compound, system, method, remark, net Hirshfeld charge on the SiH₃ fragment [e], Hirshfeld q_min(O) [e], maximum Hirshfeld partial charge among the O atoms [e], unpaired spin population on the SiH₃ group from Hirshfeld analysis, lowest Hirshfeld spin population (Nα − Nβ) on one O atom, highest oxygen atomic spin population (Hirshfeld)
gaseous SiH3OO⁺, "triplet, cation of: silylperoxyl radical", ωB97X-D3(BJ), the ion is at best metastable, 0.65, 0.12, 0.23, 0.08, 0.77, 1.16